Calculated properties

Within PBE, LaNbO4 in I41/a (at 3 GPa) is found to have a lattice constant a of 5.395 Å, a lattice constant c of 11.59 Å, a density of 5.824 g/cm³, a mean distance to the nearest neighbour of 1.976 Å, a shortest distance from La to its first shell of neighbours of 2.496 Å and a longest distance from La to its first shell of neighbours of 2.504 Å. In the lab, LaNbO4 (monoclinic, C2/c) at ambient pressure shows a density of 5.906 g/cm³ (powder, X-ray density, XRD unit cell).
InGaPSb in Pm (-2.25% uniaxial strain along [100]) was studied in PBEsol, where its lattice constant a equals 5.856 Å, its lattice constant b equals 4.252 Å, its lattice constant c equals 8.547 Å, its density equals 5.263 g/cm³, its mean distance to the nearest neighbour equals 2.501 Å and its shortest distance from Sb to its first shell of neighbours equals 2.594 Å.
ordered In1.5Ga0.5O3 in R3 (-1% biaxial strain in the (0001) plane) was studied in PBEsol, where its lattice constant a equals 5.338 Å, its lattice constant c equals 14.37 Å, its density equals 7.164 g/cm³, its mean distance to the nearest neighbour equals 2.041 Å, its shortest distance from O to its first shell of neighbours equals 1.964 Å and its longest distance from O to its first shell of neighbours equals 2.269 Å.
Within r²SCAN+D3(BJ), HfPtS2Se2 in P3m1 is found to have a lattice constant a of 3.648 Å, a lattice constant c of 11.40 Å, a density of 7.531 g/cm³ and a mean distance to the nearest neighbour of 2.507 Å.
Rb2AgSb in Cmcm was studied in PBEsol, where its lattice constant a equals 10.91 Å, its lattice constant b equals 8.328 Å, its lattice constant c equals 6.444 Å, its density equals 4.544 g/cm³, its mean distance to the nearest neighbour equals 3.189 Å and its shortest distance from Ag to its first shell of neighbours equals 2.674 Å.
Ru2CoNiSi8 in R3m (at 12 GPa) was studied in PBE, where its lattice constant a equals 3.745 Å, its lattice constant c equals 39.21 Å, its density equals 5.697 g/cm³, its mean distance to the nearest neighbour equals 2.317 Å, its shortest distance from Ru to its first shell of neighbours equals 2.356 Å and its longest distance from Ru to its first shell of neighbours equals 2.460 Å.
Within PBE, BaSnO2S in P4/mmm is found to have a lattice constant a of 4.276 Å, a lattice constant c of 5.056 Å, a density of 5.750 g/cm³ and a mean distance to the nearest neighbour of 2.393 Å.
ordered Cd0.75Zn0.25S in Pm (-0.5% biaxial strain in the (001) plane) was studied in PBEsol, where its lattice constant a equals 6.975 Å, its lattice constant b equals 4.002 Å, its lattice constant c equals 13.47 Å, its density equals 4.756 g/cm³, its mean distance to the nearest neighbour equals 2.430 Å and its shortest distance from Cd to its first shell of neighbours equals 2.489 Å.